Calculated properties

r2SCAN predicts that Pt migration by the vacancy mechanism in MoN (Pnma) (on Mo's site, paired with a vacancy of Mo, axes b < c < a) (remark: a structure wasn't relaxed in its final electronic state) has a Bader charge of Pt (at the transition state) of 0.51 e, a magnetic moment of Pt (at the transition state) of 0.02 μB, a relaxation volume (at the transition state) of 1.3 Å³, a shortest Pt-N distance (at the transition state) of 2.11 Å and a shortest Pt-Mo distance (at the transition state) of 2.69 Å.
r2SCAN predicts that interstitial Pt diffusion in rhodium silicide (RhSi) (Pnma, no. 62) (axes b < a < c) has a Bader charge of Pt (at the transition state) of -1.29 e, a magnetic moment of Pt (at the transition state) of 0 μB, a relaxation volume (at the transition state) of 20.9 Å³, a shortest Pt-Si distance (at the transition state) of 2.25 Å and a shortest Pt-Rh distance (at the transition state) of 2.55 Å.
r2SCAN predicts that one excess Pt atom in titanium carbide (TiC) (Fm-3m, no. 225) (having taken the site of one C, which it pushed off) has a Bader charge of Pt of -0.86 e, a magnetic moment of Pt of 0 μB, a relaxation volume of 23.4 Å³, a shortest Pt-C distance of 2.06 Å and a shortest Pt-Ti distance of 2.39 Å.
r2SCAN gives one excess Pt atom in hafnium carbide (HfC) (Fm-3m, no. 225) (having taken the site of one C, which it pushed off) a Bader charge of Pt of -1.26 e, a magnetic moment of Pt of 0 μB, a relaxation volume of 23.7 Å³, a shortest Pt-C distance of 2.15 Å and a shortest Pt-Hf distance of 2.54 Å.
r2SCAN on r2SCAN+rVV10 geometries predicts that a surface Pt atom (bonded to 9 Pt, and to C of the adsorbate; 0.2 Å above the adsorbate-free surface's top heavy atom; one of 2 alike) beside reacted AlMe3 (split into CH3Al (on Pt) and 2 × CH3 (on Pt)) on bare Pt(111) surface (coverage 0.94 per nm²) (remark: other products may be lower) has a Bader charge of Pt (ground state) of 0.07 e and a Bader charge of Pt (with the core hole, counting its charge) of 0.09 e.